Calculated properties

Within transition-state theory on r²SCAN+rVV10, the reaction W(CO)6 → W(CO)5* + CO at a full inhibitor layer of (dimethylamino)trimethylsilane (bound by SiMe3(NMe2) + H* → SiC3H9* + C2H7N; 2.8 per nm²), less one molecule per cell, on amorphous SiO2 with 4.1 OH per nm² (1.45 nm² cell, gas at 10 Pa) (remark: not checked against measurements; one patch of a glass that a learned potential made; the slab has a lower form; with estimated vibrations) is found to have a log10 of the first-order rate constant for desorption of the gaseous product in s⁻¹ at 250 °C of 12.9 and a log10 of the reactive sticking probability at 250 °C of -15.6.